First-principles data

When gaseous InH2(NiPr2) (name: (diisopropylamido)dihydridoindium) is calculated with ωB97M-V//ωB97X-D3(BJ), the In 5p share of the extra electron's orbital in the relaxed anion is 57 %, the In 5s share of the extra electron's orbital in the relaxed anion is 16 %, the H 1s share of the extra electron's orbital in the relaxed anion is 10 %, the N 2p share of the extra electron's orbital in the relaxed anion is 10 %, the share of the extra electron's orbital in the relaxed anion that lies outside the free atoms' occupied shells is 4 % and the root-mean-square radius of the extra electron's orbital in the relaxed anion is 2.2 Å.

We ran ωB97M-V//ωB97X-D3(BJ) on gaseous InH(NEt2) (name: (diethylamido)hydridoindium) and found that its In 5p share of the extra electron's orbital in the relaxed anion is 44 %, its In 5s share of the extra electron's orbital in the relaxed anion is 31 %, its H 1s share of the extra electron's orbital in the relaxed anion is 17 % and its root-mean-square radius of the extra electron's orbital in the relaxed anion is 2.1 Å.

We ran ωB97M-V//ωB97X-D3(BJ) on gaseous InH2(SiMe3) (name: dihydrido(trimethylsilyl)indium) and found that its In 5p share of the extra electron's orbital in the relaxed anion is 74 %, its In 5s share of the extra electron's orbital in the relaxed anion is 9 %, its H 1s share of the extra electron's orbital in the relaxed anion is 4 %, its Si 3p share of the extra electron's orbital in the relaxed anion is 4 %, its share of the extra electron's orbital in the relaxed anion that lies outside the free atoms' occupied shells is 4 % and its root-mean-square radius of the extra electron's orbital in the relaxed anion is 2.3 Å.

We ran ωB97M-V//ωB97X-D3(BJ) on gaseous In(SiCl3)Cl2 (name: dichloro(trichlorosilyl)indium) and found that its In 5p share of the extra electron's orbital in the relaxed anion is 31 %, its In 5s share of the extra electron's orbital in the relaxed anion is 28 %, its Cl 3p share of the extra electron's orbital in the relaxed anion is 22 %, its Si 3s share of the extra electron's orbital in the relaxed anion is 6 %, its share of the extra electron's orbital in the relaxed anion that lies outside the free atoms' occupied shells is 8 % and its root-mean-square radius of the extra electron's orbital in the relaxed anion is 2.3 Å.